According to r2SCAN+rVV10//rev-vdW-DF2, SiHOH* dissociation to SiOH* + H* over the Ru/Si-terminated CsCl-type RuSi(110) slab (remark: the same calculation in rev-vdW-DF2 missed its lab check) has an activation barrier relative to the adsorbed reactant of 0.67 eV.
At the transition-state theory on r2SCAN+rVV10 level, a single Co adatom at an A step (with a square microfacet) of Cu(111) (remark: this method missed its lab check on barriers) shows a hopping rate per path along the step edge, at its foot, at 25 °C of 9.1e+06 s⁻¹, a hopping rate per path along the step edge, at its foot, at 100 °C of 1.2e+08 s⁻¹, a hopping rate per path along the step edge, at its foot, at 250 °C of 2.5e+09 s⁻¹ and a hopping rate per path along the step edge, at its foot, at 400 °C of 1.3e+10 s⁻¹.
According to rev-vdW-DF2, the band of the O-H stretch of OH bonded to two Hf (one mode per cell) at the reacting site before the step O-HfCl3* + H2O → O-HfCl2(OH)* + HCl (earlier: HfCl4 binds at O-H and loses Cl as HCl) on HfO2(-111) (monoclinic, hydroxylated, terminal OH 2.3/nm², bridging OH 2.3/nm²) (lateral cell size 1.3 nm²) (remark: such values missed their lab check in r2SCAN+rVV10) has a harm. freq. of 3654 1/cm.
According to HSE06, V_O near the a-Al2O3/a-InGaZn4O7 interface (within a-Al2O3, 3.0 Å beyond interface 1, first shell of 3 Al) (remark: one site in one model; one charge is only metastable; the defect moves or rebonds away from this site; not converged with the cell's size; a lower structure may be missing; this method missed its lab check) has a (+2/0) charge transition level above the a-InGaZn4O7 VBM of 3.73 eV, an E_CBM(a-InGaZn4O7) − ε(+2/0) of -1.26 eV, a (+2/0) charge transition level above the a-Al2O3 VBM of 3.75 eV and an E_CBM(a-Al2O3) − ε(+2/0) of 1.69 eV.
According to r2SCAN, Ni at the coincidence interface of Cu(111) with N-terminated WC-type TaN(0001) (substituting for Cu 2.9 Å from the interface plane, one solute atom per 0.66 nm², matched at 4:3 surface cells, rotated by 30°, TaN strained by -0.6% and -0.6%) (remark: not checked against measurements; an idealized interface, with no sites tried inside the TaN) has an E_seg vs. substitutional solute in bulk Cu (E_seg < 0: segregation favored) of 0.03 eV.
At the rev-vdW-DF2 level, a (101)-oriented surface of PtSi (platinum silicide) [No. 62] (outer planes as cut: Pt/Pt/Pt2/Si at depths of 0.0/0.1/1.6/1.8 Å, axes: 5.7 × 3.6 × 6.0 Å) (remark: not checked against measurements) shows a surface energy (at mid-range chemical potentials) of 2.75 J m⁻², a surface energy (Si-poor limit) of 2.46 J m⁻² and a surface energy (Si-rich limit) of 3.03 J m⁻².
According to r2SCAN, a substitutional Zr impurity at the Al site (ZrAl) in AlN (aluminum nitride) (net magnetization 0 μB (q = +1), 1 μB (q = 0)) (remark: such energies were too low in their lab check) has a vertical transition energy for radiative electron capture, initial charge state +1 of 0.11 eV, a vertical optical ionization energy, electron to the conduction band, initial charge state 0 of 1.62 eV, a vertical transition energy for radiative hole capture, initial charge state 0 of 3.29 eV and an E_opt (vertical), hole photoionization to the valence band from charge +1 of 4.80 eV.
At the HSE06 level, a substitutional Li impurity at the Ga site (LiGa) in monoclinic gallium oxide (charge-state-specific ground-state geometry) (remark: the supercell may bias an open shell's anisotropy; its two charges lie on unlike sites or axes; not checked against measurements) shows an ε(-1/-2) − E_VBM at ΔV/V = -1.5% (hydrostatic) of 1.641 eV, an ε(-1/-2) − E_VBM at ΔV/V = +1.5% (hydrostatic) of 1.571 eV, a (-1/-2) charge transition level above the VBM at -2% biaxial strain in the (001) plane of 1.648 eV, a (-1/-2) charge transition level above the VBM at +2% biaxial strain in the (001) plane of 1.420 eV, a thermodynamic transition level ε(-1/-2) relative to the valence band maximum, uniaxial stress along [100] giving -1% strain of 1.605 eV and a thermodynamic transition level ε(-1/-2) relative to the valence band maximum, uniaxial stress along [100] giving +1% strain of 1.604 eV.
At the r2SCAN level, the Σ7 (321)[-111] symmetric tilt grain boundary in bcc Mo (remark: this method missed its lab check) shows an EGB of 1.988 J m⁻² and a V_exc per unit area of 0.24 Å.
According to r2SCAN-D4//ωB97X-D3(BJ), the homogeneous gas reaction CuCl + SiF2 → Cu(SiClF2) (bond insertion) (remark: the same calculation in ωB97M-V missed its lab check on transition metals' reaction enthalpies) has a ΔH of reaction at 298 K of -207.1 kJ mol⁻¹.
According to r2SCAN on r2SCAN+rVV10 geometries, intact adsorbed CO on bare CoSi2(111), ending in a Si-Co-Si trilayer (coverage 0.91 per nm²) has a Φ (with adsorbate) of 5.40 eV.
According to ωB97M-V//ωB97X-D3(BJ), the gas-phase ion-pair formation e⁻ + CNMe → NMe⁺ (rearranged) + C⁻ + e⁻ (parent molecule: methyl isocyanide) (remark: not checked against measurements) has a reaction threshold energy from thermochemistry at 0 K of 15.03 eV.
At the r2SCAN+rVV10 level, Si2H6 adsorbed on Ge(100)-(2×1), with one H on each dimer atom (coverage 0.78 per nm², intact) shows a d_min(Si_ads···H_surf), nonbonded of 2.84 Å, a largest Δd(Si-Si) on adsorption of 0.014 Å and a maximum adsorption-induced Si–H bond length change of 0.004 Å.
At the rev-vdW-DF2//r2SCAN+rVV10 level, the reaction HfCl4 → HfCl3* + Cl* at a full inhibitor layer of methanethiol (bound by MeSH → CH3S* + ½ H2; 8.1 per nm²) on bare tungsten(110) (lateral cell area: 1.48 nm²) (remark: not checked against measurements; other bonds change too; the inhibitors move aside, over an unknown barrier) shows an ETS relative to the separated reactants of -0.66 eV and a ΔETS = ETS(with inhibitor) − ETS(without inhibitor), best site on each surface of 1.96 eV.
At the B3LYP-D4/C-PCM level, the intermediate in the aqueous cleavage of the Zn-O bond of Zn(OH)(H2O)2-OZn(OH)(H2O)2 (a cluster model of an oxide of In, Ga, Zn or Sn, such as IGZO or ITO) by HBr (3 further explicit waters, etchant at 1 mol/L, its parts already together, a path on which the metal first binds the new group; at this point: with the bond whole and a new group other than water on the metal) shows a Zn–O distance to the leaving group of 2.002 Å, a Zn–Br bond distance (new bond) of 2.405 Å and an angle between the newly bound group and the leaving group at the reaction center of 116 degrees.
At the HSE06 on r2SCAN+rVV10 geometries level, antipolar orthorhombic (Pbca) ZrO2 with Sc on 12.5% of the cation sites and compensating vacancies on 3.12% of the O sites (stress-free, one quasi-random Zr28Sc4O62 cell) (remark: not checked against measurements; the polar phase is strongly distorted) shows a HOMO energy relative to the polar Pca2_1 phase, anion-aligned of -0.10 eV and a ΔE_CBM vs polar Pca21 phase (anion alignment) of -0.07 eV.
At the LDA level, a rutile TiO2 supercell (8 formula units) with 3 Ge substituting for Ti (one quasi-random cell, stress-free, space group C2/m, the ideal rutile cell's axes a ≤ b) (remark: the same calculation in r2SCAN+rVV10 missed its lab check; undoped rutile TiO2 comes out much too soft) shows a soft TO mode frequency for E ∥ a of 129 1/cm, a soft phonon frequency for polarization along b of 129 1/cm, a soft-mode frequency along the c axis of 220 1/cm, a Δε_soft/ε_ion along a of 0.22, a soft-mode fraction of the ionic dielectric tensor component ε_ion,bb of 0.22 and a Δε_soft/ε_ion along c of 0.15.
At the DD-r2SCAN level, P on Si's site in α-quartz SiO2 [P3221] (net spin 0 μB at charge +1 and 1 μB at charge 0) (remark: one charge is never the lowest (negative U); such values missed their lab check) shows a relaxation energy in charge state +1, from the equilibrium geometry of charge state 0 of 4.08 eV, an electron–phonon coupling strength (Huang–Rhys factor) in charge state +1, from the geometry of charge state 0 of 96, an accepting-mode phonon energy ħΩ for charge state +1, along the +1/0 configuration coordinate of 40 meV, an accepting-mode phonon energy ħΩ for charge state 0, along the +1/0 configuration coordinate of 43 meV and an emission FWHM at 0 K for hole capture in charge state 0 of 0.88 eV.
At the PBE0-D3(BJ)//ωB97X-D3(BJ) level, the electron-induced heterolytic cleavage SeOF2 → SeOF⁺ + F⁻ in the gas phase (remark: not checked against measurements) shows a reaction threshold energy from thermochemistry at 0 K of 10.37 eV.
According to binary-encounter-Bethe (BEB) theory on Hartree-Fock orbitals with an ωB97M-V threshold, gaseous Pd(acac)2 (name: bis(acetylacetonato)palladium) (remark: not checked against measurements; Hartree-Fock's electronic state may differ from DFT's) has a maximum total EI cross section of 31.9 Å² and an electron energy at the peak of the ionisation cross section of 85 eV.
According to HSE06 on r2SCAN geometries, an In atom (neighbours O at 2.09, 2.11 and 2.27 Å; nearest metal In at 3.20 Å; 2.19 Å from the defect) with the most spin in its sphere at an O vacancy (charge +1; the missing O was bonded to 3 In and 1 Zn; nearest metals In at 2.2 Å, In at 2.2 Å, Zn at 2.7 Å, In at 2.8 Å and Zn at 3.7 Å) in amorphous multicomponent oxide with In, Ga and Zn cations in a mole ratio of 10:1:1 (remark: not checked against measurements; a learned potential made the glass; this method's Ga and In couplings were 30 to 70% too small in two measured radicals; the isotropic part lacks core polarization; this form is never the stable one in HSE06) has a ¹¹⁵In hyperfine tensor average (Axx + Ayy + Azz)/3 of 4819 MHz, a ¹¹⁵In hyperfine interaction along the principal axis of weakest coupling of 4726 MHz, a principal ¹¹⁵In hyperfine coupling constant of intermediate magnitude of 4730 MHz and a principal hyperfine parameter Aii of ¹¹⁵In (largest in magnitude) of 5002 MHz.
At the harmonic transition-state theory on r2SCAN+rVV10//rev-vdW-DF2 level, the loss of one H atom from adsorbed CH2CCHC to the Ni/Si-terminated NiSi(111) surface, leaving CH2CCC* and H* (remark: the same calculation in rev-vdW-DF2 missed its lab check on barriers) shows a log10 of the forward rate constant in s⁻¹ at 200 °C of -0.8, a log10 of the forward rate constant in s⁻¹ at 300 °C of 1.7, a log10 of the forward rate constant in s⁻¹ at 400 °C of 3.4 and a log10 of the site-normalized backward rate constant in s⁻¹ at unit coverages, 300 °C of -2.4.
According to PBEsol + Boltzmann transport, NiSi(010) surface, MnP prototype, beneath a thin TiN film quenched from the melt (layer loading 44 atoms per square nanometre, mean of 2 model structures, 114 Å² cell in plane) (remark: the same calculation in r2SCAN missed its lab check on pure metals; a learned potential made the layer; so thin a layer can crystallize, which makes the result depend on the cell; a lower electronic state was found but not used) has a 1 - p (0 for a specular surface) of 0.915, a Δρ·d per surface, thick-film limit, averaged over current directions of 19.90 μΩ cm nm, a resistivity increase due to surface scattering times film thickness, per surface, for thick films carrying current along [100] of 15.44 μΩ cm nm and a resistivity increase due to surface scattering times film thickness, per surface, for thick films carrying current along [001] of 24.36 μΩ cm nm.
At the r2SCAN level, interstitial C next to interstitial N in 4H-SiC [P63mc] (4H polytype, charge +1, Cs symmetry, local vibrational mode: the 4th highest of 5, mainly a stretch of Si-C) (remark: may lie within the host's longitudinal optical band) shows a Δω_harm (¹²C→¹³C at defect C) of -6.6 1/cm.
At the B2GP-PLYP-D3(BJ)//ωB97X-D3(BJ) level, the gas-phase dissociative ionization e⁻ + BCl3(OMe2) → BCl2(OMe2)⁺ + Cl + 2 e⁻ (remark: not checked against measurements) shows a reaction threshold energy from thermochemistry at 0 K of 10.01 eV.
According to harmonic transition-state theory on r2SCAN+rVV10//rev-vdW-DF2, the reaction CH2NH2* → CH2* + NH2* on Si-terminated Mo3Si(110) (remark: the same calculation in rev-vdW-DF2 missed its lab check on barriers) has a log10 of the forward rate constant in s⁻¹ at 200 °C of 0.6, a log10 of the forward rate constant in s⁻¹ at 300 °C of 2.9, a log10 of the forward rate constant in s⁻¹ at 400 °C of 4.5 and a log10 of the site-normalized backward rate constant in s⁻¹ at unit coverages, 300 °C of 0.0.
At the PBE0-D3(BJ) level, the gas-phase reaction CF2Cl2 → CFCl2 + F shows a C-F bond distance to the departing ligand in the reactant complex of 1.327 Å, a summed Wiberg-Mayer bond order to the departing ligand of 0.92, a reciprocal of the compliance constant of the bond that breaks of 556 N/m, a sum of Bader atomic charges over the leaving ligand in the reactant of -0.64 e and an electronic dissociation energy to unrelaxed fragments of 484 kJ mol⁻¹.
According to PBE0-D3(BJ)//ωB97X-D3(BJ), gaseous CoCl(OH) (name: chloro(hydroxo)cobalt) (remark: not checked against measurements) has an ionisation energy (vertical) of 9.96 eV, an adiabatic ionization potential of 9.80 eV, an electron affinity at the fixed neutral geometry of 1.59 eV, an AEA of 1.79 eV and a VDE (anion) of 1.99 eV.
According to DLPNO-CCSD(T)/CBS//B3LYP-D4 plus ωB97M-V/SMD solvation, HF-induced Si–H bond breaking in the silicon model cluster Si(SiH3)3–H in water (3 additional explicit water molecules, 1 M etchant, direct pathway without adduct formation) (remark: this method missed its lab check) has a Gibbs free energy of association of the separated reactants into the reactant complex at 25 °C of 34.6 kJ mol⁻¹, a Gibbs free energy of activation for Si–F bond formation, Si–H bond cleavage and 4 H transfers at 25 °C relative to the separated reactants of 124.8 kJ mol⁻¹ and a product-complex free energy at 25 °C, referenced to the free reactants of -16.7 kJ mol⁻¹.
According to B2GP-PLYP-D3(BJ)//ωB97X-D3(BJ), gaseous SF5Br (name: bromopentafluorosulfur) has an adiabatic ionization potential of 11.01 eV.
According to r2SCAN+rVV10, the reaction [C2H3O2]* + MoCl5 → Cl* + [C2H3O2]MoCl4* at a full inhibitor layer of acetic acid (bound by AcOH → C2H3O2* + ½ H2; 5.6 per nm²) on clean TiN(100) (lateral cell area: 1.78 nm²) (remark: not checked against measurements; its electronic state is in doubt) has a reaction energy to the adsorbed products, relative to the separated reactants of -1.61 eV.
According to HSE06 + transition-state theory with a kT/h prefactor, V_N near the Si3N4/Al0.25Ga0.75N interface on the polar faces of Al0.25Ga0.75N (1.5 Å into the amorphous Si3N4 from interface 1, the metal face, (0001), of Al0.25Ga0.75N against Si3N4, total charge +2, reaction: H in the N vacancy → the vacancy + H on a nearby anion) (remark: one path at one site in one model; not checked against measurements) has a log10 kf (kf in s⁻¹, ZPE-corrected) at 125 °C of -5.3, a log10 kf (kf in s⁻¹, ZPE-corrected) at 400 °C of 2.4, a decadic logarithm of the ZPVE-corrected rate constant of the reverse reaction in s⁻¹ at 125 °C of -15.1 and a decadic logarithm of the ZPVE-corrected rate constant of the reverse reaction in s⁻¹ at 400 °C of -3.4.